Simulation summary

Formula; Case; Theory; Remark; Result
methylated amorphous SiO2 with 2.8 Si-CH3/nm² and 1.4 OH/nm² (model of SiOCH); reaction O-H* + HfCpCl3 → O-Hf(C5H5)Cl2* + HCl (HfCpCl3 = trichloro(cyclopentadienyl)hafnium), 1.45 nm² cell; rev-vdW-DF2//r²SCAN+rVV10; "r2SCAN+rVV10 missed its lab check on barriers; one patch of a glass that a learned potential made; the slab may have a lower form"; "activation energy Ea referenced to the adsorbed state 0.38 eV; ETS relative to the separated reactants -0.24 eV"
bare Ru(0001); "reaction [C5H7O2]* + Ru(chd)(CO)3 → [C5H7O2]Ru(chd)(CO)2* + CO (Ru(chd)(CO)3 = tricarbonyl(1,3-cyclohexadiene)ruthenium) at a full inhibitor layer of acetylacetone (enol) (bound by Hacac → C5H7O2* + ½ H2; 2.5 per nm²), less one molecule per cell,, 1.57 nm² cell"; r²SCAN+rVV10; an unconfirmed saddle; "QTAIM charge of the reacting O atom at the transition state -1.18 e; QTAIM charge of the reacting Ru atom at the transition state 0.80 e; QTAIM charge of the reacting C atom at the transition state 0.60 e"